Simulation summary

Crystal, System, Method, Remark, Result
bilayer of GaSe-type Ga2SSe (Se-Ga-Ga-S from the bottom) on SnS2 in AbC CaaC stacking, "registry given bottom first, anions in caps, strained to a shared lattice constant a", HSE06-D3(BJ) on r2SCAN+rVV10 geometries, not checked against measurements, potential step (top vacuum minus bottom vacuum) -220.8 mV
a bilayer of ZrSSe (Se-Zr-S from the bottom) on SnSe2 in AbC BaC stacking, "sites lettered from the bottom, anions in capitals, strained to a common lattice", optB86b-vdW, not checked against measurements, potential step (top vacuum minus bottom vacuum) -48.0 mV; interlayer shear mode (SM) frequency for rigid layers 16.3 1/cm; ω_LBM (rigid layers) 31.2 1/cm